With r2SCAN meta-GGA, we obtain for TbHg [Pm-3m] an Im ε_inter at ħω = 0.5 eV of 21, an Im ε_inter at ħω = 0.75 eV of 15, an Im ε_inter at ħω = 1 eV of 16, an Im ε_inter at ħω = 1.25 eV of 22, an Im ε_inter at ħω = 1.5 eV of 19 and an Im ε_inter at ħω = 2 eV of 16.

With r2SCAN meta-GGA, we obtain for Pt6AuIn [P4/mmm] an Im ε_inter at ħω = 3 eV of 12 and an Im ε_inter at ħω = 5 eV of 5.4.

With r2SCAN meta-GGA, we obtain for Pa2ScB6C3 [P6/mmm] an Im ε_inter at ħω = 3 eV of 12 and an Im ε_inter at ħω = 5 eV of 8.4.

Calculations on Cu6Au2Ge [P2/m] with r2SCAN meta-GGA yield an Im ε_inter at ħω = 3 eV of 8.8 and an Im ε_inter at ħω = 5 eV of 5.7.

Calculations on Y2HfPt9 [P4/mmm] with r2SCAN meta-GGA yield an Im ε_inter at ħω = 0.5 eV of 16, an Im ε_inter at ħω = 0.75 eV of 15, an Im ε_inter at ħω = 1 eV of 13, an Im ε_inter at ħω = 1.25 eV of 19, an Im ε_inter at ħω = 1.5 eV of 15 and an Im ε_inter at ħω = 2 eV of 30.

Calculations on Ti2MnNiPt2Al2 [P-4m2] with r2SCAN meta-GGA yield an Im ε_inter at ħω = 3 eV of 24 and an Im ε_inter at ħω = 5 eV of 7.5.

With r2SCAN meta-GGA, we obtain for dhcp praseodymium an Im ε_inter at ħω = 0.5 eV of 62, an Im ε_inter at ħω = 0.75 eV of 44, an Im ε_inter at ħω = 1 eV of 47, an Im ε_inter at ħω = 1.25 eV of 39, an Im ε_inter at ħω = 1.5 eV of 28 and an Im ε_inter at ħω = 2 eV of 21.

Calculations on Y3AsTe2 [P-3m1] with r2SCAN+rVV10 yield an Im ε_inter at ħω = 0.5 eV of 32, an Im ε_inter at ħω = 0.75 eV of 6.5, an Im ε_inter at ħω = 1 eV of 2.7, an Im ε_inter at ħω = 1.25 eV of 1.6, an Im ε_inter at ħω = 1.5 eV of 1.3 and an Im ε_inter at ħω = 2 eV of 2.1.

Calculations on In3Ga8Al3 [Immm] with r2SCAN meta-GGA yield an Im ε_inter at ħω = 0.5 eV of 224, an Im ε_inter at ħω = 0.75 eV of 155, an Im ε_inter at ħω = 1 eV of 120, an Im ε_inter at ħω = 1.25 eV of 89, an Im ε_inter at ħω = 1.5 eV of 61 and an Im ε_inter at ħω = 2 eV of 28.

With r2SCAN meta-GGA, we obtain for Ca3Ru4Ge4 [I-43m] an Im ε_inter at ħω = 3 eV of 12 and an Im ε_inter at ħω = 5 eV of 11.

Calculations on Sr3La3Au4 [Amm2] with r2SCAN meta-GGA yield an Im ε_inter at ħω = 0.5 eV of 101, an Im ε_inter at ħω = 0.75 eV of 52, an Im ε_inter at ħω = 1 eV of 34, an Im ε_inter at ħω = 1.25 eV of 25, an Im ε_inter at ħω = 1.5 eV of 21 and an Im ε_inter at ħω = 2 eV of 12.

Calculations on Ca2In [Pnma] with r2SCAN meta-GGA yield an Im ε_inter at ħω = 0.5 eV of 43, an Im ε_inter at ħω = 0.75 eV of 34, an Im ε_inter at ħω = 1 eV of 27, an Im ε_inter at ħω = 1.25 eV of 24, an Im ε_inter at ħω = 1.5 eV of 25 and an Im ε_inter at ħω = 2 eV of 14.